DFT results

PH3 on clean CoSi2(111) with a Si-Co-Si trilayer termination, molecular adsorbate, areal density 0.91 nm⁻² by RPBE → d_min(P_ads-Co_surf) 2.19 Å
PF2 adsorbed on Co(0001) by rev-vdW-DF2 → d_min(P–Co), adsorbate P to surface Co 2.11 Å, length of the F–P bond in the adsorbed state 1.61 Å